First-principles data

Ga<sub>3</sub>In<sub>5</sub>Se<sub>8</sub> (space group Pm), I<sub>Se</sub> (site 8 of 8), 1 of 16 replaced by HSE06+D3(BJ) (remark: doubtful: it includes the strain energy of another functional's geometry) => energy of substitution 1.25 eV
Nb<sub>2</sub>Ta<sub>4</sub>C<sub>3</sub> (space group P3m1), N<sub>C</sub> (site 1 of 3), 1 of 12 replaced by DFT (r2SCAN) => energy of substitution -0.78 eV